DFT results

Within HSE06 hybrid DFT, an O vacancy with 2 N in place of 2 O beside it near the interface of Al2SiO5 on GaN(0001) (a-Al$_2$SiO$_5$/GaN(0001) Ga-face, interface 1, 0.8 Å into the a-Al$_2$SiO$_5$) (remark: one site in one model; a metastable level; involves a charge at which two N have bonded as N2 or its anion; the defect moves or rebonds away from this site; includes a wider rearrangement of the stack; an unsure charge correction; this method missed its lab check) is found to have a (+3/+2) charge transition level above the VBM of GaN of 2.40 eV.
Within HSE06 hybrid DFT, an N vacancy near the interface of SiO$_2$ deposited on the polar faces of GaN (d = 1.3 Å into GaN, interface 1: Ga-polar GaN(0001)/SiO$_2$) (remark: one site in one model; the defect moves or rebonds away from this site; includes a wider rearrangement of the stack; an unsure charge correction; this method missed its lab check) is found to have a (+3/+1) charge transition level above the VBM of GaN of 2.10 eV.